D024 ZrPt3 (P63/mmc), (0001) surface, 20.8 Å film by LDA (remark: doubtful: it includes the strain energy of another functional's geometry) => γ$_{surf}$ 2.5 J m⁻²